We ran LDA on InGaAlP3 (space group P3m1, no. 156) and found that its electron effective mass is 0.12 mₑ. When PbTeO3 (space group P21/m) (-1% uniaxial strain along [010]) is calculated with r2SCAN+rVV10, the electron effective mass is 1.72 mₑ. When InGaS3 (space group C2/m) (-0.5% biaxial strain in the (001) plane) is calculated with PBEsol, the electron effective mass is 0.12 mₑ. When Mg5SSe4 (space group R3m, no. 160) is calculated with PBEsol, the electron effective mass is 0.20 mₑ. We ran TPSS on CdTiNSb (space group P3m1, no. 156) and found that its electron effective mass is 0.45 mₑ. When MnO2 (space group P4_2nm, no. 102) (+1% [110] uniaxial strain) is calculated with r2SCAN, the electron effective mass is 1.29 mₑ. We ran WC on ZrGe2N4 (space group R3m, no. 160) (+3% [0001] uniaxial strain) and found that its electron effective mass is 0.12 mₑ. We ran PBEsol on monoclinic HfO2 (space group P21/c) (-2.4% biaxial strain in the (001) plane) and found that its electron effective mass is 1.22 mₑ. When Al4HfTiO10 (space group Amm2) (-2.4% biaxial strain in the (001) plane) is calculated with PBEsol, the electron effective mass is 4.53 mₑ. We ran PBE on SiO2 (space group Pna2_1, no. 33) (+3% [001] uniaxial strain, lateral dimensions fixed) and found that its electron effective mass is 0.56 mₑ. When SiO2 (amorphous) is measured, the electron mass is 0.5 m_e (film, tunnelling effective mass, thermally grown thin oxide, Fowler-Nordheim tunnelling). We ran r2SCAN on TiC2O6 (space group C222, no. 21) and found that its electron effective mass is 2.04 mₑ. We ran PBEsol on HfTi2SiO8 (space group Pmmm) (at 2.5 GPa) and found that its electron effective mass is 0.91 mₑ.